| Compound | Symmetry | System | Theory | Remark | Result |
|---|---|---|---|---|---|
| AgZnPS4 | Pna21 | N on S's site, site 4a at 0.11 0.75 0.33 | r²SCAN with HSE06 band edges | further charges may be stable | number of unpaired spins in charge state 0 1; number of unpaired spins in charge state -1 0.00 |
| PZT 50/50 (Pb2ZrTiO6) | R3m | nickel dopant on a titanium site | r²SCAN with HSE06 band edges | - | number of unpaired spins in charge state +2 0.00; number of unpaired spins in charge state 0 0.00; number of unpaired spins in charge state -1 1; number of unpaired spins in charge state -2 2; number of unpaired spins in charge state -4 0.00 |
| Ca8AsP3I4 | R-3m | manganese dopant on a calcium site, Wyckoff site 18h, x = 0.16, y = 0.84, z = 0.6 | r²SCAN+rVV10 with HSE06 band edges | - | number of unpaired spins in charge state +1 4; number of unpaired spins in charge state 0 5 |
| Al5C3N | P63/mmc | carbon self-interstitial | r²SCAN with HSE06 band edges | - | number of unpaired spins in charge state +4 0.00; number of unpaired spins in charge state +2 0.00; number of unpaired spins in charge state +1 1; number of unpaired spins in charge state 0 0.00; number of unpaired spins in charge state -1 1; number of unpaired spins in charge state -2 0.00 |
| Cs3Tb2DyS6 | C2/m | cesium-site vacancy, 4g (0, 0.33, 0) | r²SCAN+rVV10 with HSE06 band edges | further charges may be stable | number of unpaired spins in charge state 0 1; number of unpaired spins in charge state -1 0.00 |
| HgCd3Cl8 | R-3m | indium dopant on a cadmium site | r²SCAN+rVV10 with HSE06 band edges | further charges may be stable | number of unpaired spins in charge state +1 0.00; number of unpaired spins in charge state 0 1 |
| Ag2ZnSiS4 | Pc | antisite zinc on the silicon sublattice | r²SCAN with HSE06 band edges | further charges may be stable | number of unpaired spins in charge state +1 1; number of unpaired spins in charge state -1 1; number of unpaired spins in charge state -2 0.00 |
| BaCaO2 | Pnma | oxygen-site vacancy, multiplicity 4, Wyckoff letter c, fractional position 0.16, 0.25, 0.75 | r²SCAN with HSE06 band edges | further charges may be stable | number of unpaired spins in charge state +2 0.00; number of unpaired spins in charge state +1 1; number of unpaired spins in charge state 0 0.00 |
| akimotoite (MgSiO3) | R-3 | Al on Si's site | r²SCAN with HSE06 band edges | further charges may be stable | number of unpaired spins in charge state 0 1; number of unpaired spins in charge state -1 0.00 |
| BaBiSbO6 | P-31c | Si on Sb's site | r²SCAN with HSE06 band edges | further charges may be stable | number of unpaired spins in charge state +1 2; number of unpaired spins in charge state 0 1; number of unpaired spins in charge state -1 0.00 |
| yttrium oxyfluoride (YOF) | P21/c | nitrogen dopant on an oxygen site | r²SCAN with HSE06 band edges | - | number of unpaired spins in charge state +3 2; number of unpaired spins in charge state +2 1; number of unpaired spins in charge state 0 1; number of unpaired spins in charge state -1 0.00 |
| ScAl3C3 | P63/mmc | Co on Sc's site | r²SCAN with HSE06 band edges | further charges may be stable | number of unpaired spins in charge state -1 3; number of unpaired spins in charge state -2 2 |
| zinc-blende ZnTe | - | carbon dopant on a tellurium site | r²SCAN+rVV10 with HSE06 band edges | further charges may be stable | number of unpaired spins in charge state -1 1; number of unpaired spins in charge state -2 0.00 |
| rock-salt lead(II) telluride | - | thallium dopant on a lead site | r²SCAN+rVV10 with HSE06 band edges | further charges may be stable | number of unpaired spins in charge state 0 1; number of unpaired spins in charge state -1 0.00 |
| Bi4(P2Se6)3 | P-1 | sulfur dopant on a selenium site, on the 2i (0.17, 0.78, 0.3) site | r²SCAN+rVV10 with HSE06 band edges | - | number of unpaired spins in charge state +1 1; number of unpaired spins in charge state 0 0.00 |
| MgCoBO4 | Pnma | Li on Mg's site | r²SCAN with HSE06 band edges | - | number of unpaired spins in charge state 0 1; number of unpaired spins in charge state -1 0.00 |